When Hg4N2ICl [P63/mmc] is calculated with SOGGA, the average volume per atom is 26.9 Å³/atom. When PbFCl-type CeOCl (100) (thickness t = 4.0 Å) is calculated with HSE03, the maximum local spin moment is 0.977 μ_B. We ran HSE06 on AgSbS₂ [P4mm] (remark: doubtful: it includes the strain energy of another functional's geometry) and found that its ΔHf is -0.17 eV/atom. Experimentally, AgSbS2 (phase not stated) has a formation enthalpy of -103 kJ/mol, or -0.267 eV/atom (298 K, EMF). When PtAg₂ (100) [P2/m] (thickness t = 20.8 Å) is calculated with EAM (force field), the surface energy γ is 1.08 J/m2.